Calculated properties

DFT-PBEsol gives the As_C defect in PtK2C6N6 (space group P-31m) (1 out of 18) a net spin moment of the cell of 1 μB and a largest spin moment on one atom of 0.413 μB.

rVV10 gives Fe substituting for Mo (next to 5 S and 1 Te) in W2Mo2S7Te (space group Pm) (1 in 4) a net spin moment of the cell of 2 μB and a largest spin moment on one atom of 1.794 μB.

DFT-r2SCAN predicts that the neutral V_Al defect (site 1 of 2) in SnAl2CdO6 (space group R3) (40-atom simulation cell) has a net spin moment of the cell of 3 μB and a largest spin moment on one atom of 0.511 μB.

DFT-r2SCAN gives a neutral Cd vacancy (site 3 of 3) in Cd3ZnTe4 (space group Pm) (32-atom cell) (remark: doubtful: the moment doesn't fit the electron count, so bands are partly filled on this k-mesh) a net spin moment of the cell of 1.219 μB and a largest spin moment on one atom of 0.160 μB.

DFT-PBEsol gives a neutral H interstitial in In3Ga3AlSb7 (space group Cm) (42-atom cell) (remark: doubtful) a net spin moment of the cell of 0.375 μB and a largest spin moment on one atom of 0.018 μB.

DFT-PBEsol gives the P_S defect in CuSrSF (space group P4/nmm) (1 out of 8) (remark: doubtful) a net spin moment of the cell of 0.331 μB and a largest spin moment on one atom of 0.051 μB.

DFT (LDA) predicts that Hf substituting for Li (site 2 of 2) in hexagonal LiO (space group P63/mmc) (1 in 16) has a net spin moment of the cell of 3 μB and a largest spin moment on one atom of 0.312 μB.

PBEsol+SOC predicts that the Mo_Sb defect in SnSb2Te4 (space group R-3m) (1 out of 8) has a net spin moment of the cell of 2.976 μB, a largest spin moment on one atom of 2.054 μB and a largest orbital moment on one atom, in size of 0.003 μB.

LAK predicts that the neutral V_Mg defect in HfMg2O4 (space group Fd-3m) (28-atom simulation cell) has a net spin moment of the cell of 2 μB and a largest spin moment on one atom of 0.371 μB.

DFT-HSE06 predicts that the Sb_Be defect in zinc-blende beryllium sulfide (space group F-43m) (1 out of 16) (remark: doubtful) has a net spin moment of the cell of 0.250 μB and a largest spin moment on one atom of 0.102 μB.

DFT-r2SCAN gives the Ga_Ge defect in zinc germanate (Zn2GeO4) (space group I41/amd) (1 out of 4) a net spin moment of the cell of 1 μB and a largest spin moment on one atom of 0.105 μB.

optB88-vdW predicts that the As_O defect (site 1 of 2) in tritin tetroxide (Sn3O4) (space group P21/c) (1 out of 16) (remark: doubtful) has a net spin moment of the cell of 0.002 μB and a largest spin moment on one atom of 0.001 μB.

PBEsol+SOC gives Se substituting for Pb in galena (PbS) (space group Fm-3m) (1 in 16) (remark: doubtful: the moment doesn't fit the electron count, so bands are partly filled on this k-mesh) a net spin moment of the cell of 0.727 μB, a largest spin moment on one atom of 0.222 μB and a largest orbital moment on one atom, in size of 0.049 μB.

DFT-PBEsol predicts that the In_Cd defect in Zn4CdMgS6 (space group R3m) (1 out of 4) (remark: doubtful: the moment doesn't fit the electron count, so bands are partly filled on this k-mesh) has a net spin moment of the cell of 0.756 μB and a largest spin moment on one atom of 0.131 μB.

r²SCAN+rVV10 gives a neutral Rb interstitial in RbTlClBr (space group P4/mmm) (32-atom cell) a net spin moment of the cell of 1 μB and a largest spin moment on one atom of 0.101 μB.

DFT-PBEsol predicts that the As_S defect (site 2 of 3) in ordered CdS0.6Te0.4 (space group Cm) (1 out of 9) (remark: doubtful: the moment doesn't fit the electron count, so bands are partly filled on this k-mesh) has a net spin moment of the cell of 0.508 μB and a largest spin moment on one atom of 0.108 μB.

DFT-r2SCAN gives the Cd_In defect (site 2 of 3) in Al3Ga2In3As8 (space group P222) (1 out of 6) (remark: doubtful) a net spin moment of the cell of 0.289 μB and a largest spin moment on one atom of 0.039 μB.

DFT-r2SCAN predicts that the Si_P defect in Mn2MgP2O8F2 (space group P-1) (1 out of 4) has a net spin moment of the cell of 1 μB and a largest spin moment on one atom of 3.410 μB.

DFT (LDA) gives the P_Ge defect (site 2 of 2) in GeNO2 (space group Pm) (1 out of 8) (remark: doubtful) a net spin moment of the cell of 0.247 μB and a largest spin moment on one atom of 0.023 μB.

WC gives the neutral V_I defect (site 3 of 3) in ordered Rb0.8K0.2I (space group Immm) (30-atom simulation cell) (remark: doubtful) a net spin moment of the cell of 0.000 μB and a largest spin moment on one atom of 0.000 μB.

DFT-r2SCAN predicts that the Ge_S defect in tin disulfide (SnS2) (space group I41/amd) (1 out of 16) (remark: doubtful: the moment doesn't fit the electron count, so bands are partly filled on this k-mesh) has a net spin moment of the cell of 0.667 μB and a largest spin moment on one atom of 0.218 μB.

DFT (LDA) predicts that the neutral H_i defect in MgFr2H4 (space group I4/mmm) (35-atom simulation cell) has a net spin moment of the cell of 1 μB.

DFT-PBEsol gives the neutral V_Gd defect in GdCsS2 (space group P63/mmc) (32-atom simulation cell) (remark: doubtful: the run may have ended in a false, metastable or unconverged electronic or spin state) a net spin moment of the cell of 49.75 μB.

PBEsol+D3(BJ) gives the Bi_Si defect in silicon disulfide (SiS2) (space group P21/c) (1 out of 12) a net spin moment of the cell of 0.999 μB and a largest spin moment on one atom of 0.183 μB.